crystal & symmetry & case & method & remark & A$_{iso}$(²⁹Si) [MHz] & A$_{dip}$(²⁹Si) (A∥ = A$_{iso}$ + 2A_dip) [MHz] \\
\hline
diamond cubic silicon & - & defect pair of carbon at an interstitial site and substitutional indium, charge 0, spin 1/2, about Cs symmetry, nucleus: Si with 1 C at 1.81 Å and 3 Si at 2.33 to 2.39 Å, 1.81 Å from the atom with the most spin & DD-PBE0 on HSE06 geometries & sensitive to the k-mesh; rough, as it's sensitive to the k-mesh; the isotropic part lacks core polarization & 21.9 & 1.15 \\
4H-SiC & P63mc & O on C's site next to interstitial O, 4H polytype, charge +1, spin 1/2, on the hexagonal site of C, about Cs symmetry, nucleus: Si with 4 C at 1.87 to 1.89 Å, 2.98 Å from the atom with the most spin & HSE & this charge is never the stable one; the isotropic part lacks core polarization & -30.1 & -2.99 \\
beta-silicon nitride & P6$_3$/m & boron-for-silicon substitution, charge 0, spin 1/2, about Cs symmetry, nucleus: Si with 4 N at 1.72 to 1.81 Å, 1.81 Å from the atom with the most spin, mean of 2 alike & r²SCAN on HSE06 geometries & the isotropic part lacks core polarization & 25.8 & 0.32 \\
Si2N2O & Cmc21 & P on Si's site next to interstitial H, charge +1, spin 1/2, about C1 symmetry, nucleus: Si with 1 O at 1.62 Å and 3 N at 1.72 to 1.74 Å, 2.82 Å from the atom with the most spin & DD-PBE0 on HSE06 geometries & this charge is never the stable one; the isotropic part lacks core polarization & -1.58 & -0.55 \\
alpha-quartz SiO2 & P3221 & B on Si's site, charge +1, spin 1, about C2 symmetry, nucleus: Si with 4 O at 1.60 to 1.66 Å, 3.55 Å from the atom with the most spin, mean of 2 alike & DD-PBE0 on HSE06 geometries & a lower, rearranged state exists; HSE06, which gave the structure, may spread the hole too far; the isotropic part lacks core polarization & 1.44 & -0.78 \\
hafnium orthosilicate & I4$_1$/amd & germanium-for-hafnium substitution, charge -1, spin 1/2, about C2v symmetry, nucleus: Si with 4 O at 1.62 to 1.63 Å, 3.5 Å from the atom with the most spin, mean of 2 alike & DD-PBE0 on HSE06 geometries & this charge is never the stable one; the isotropic part lacks core polarization & -19.8 & -1.96 \\
zinc blende SiGe & - & defect pair of oxygen at an interstitial site and hydrogen at an interstitial site, an ordered alloy, charge 0, spin 1/2, about Cs symmetry, nucleus: Si with 4 Ge at 2.38 to 2.40 Å, 2.38 Å from the atom with the most spin & HSE & this charge is never the stable one; the isotropic part lacks core polarization & -28.1 & -4.83 \\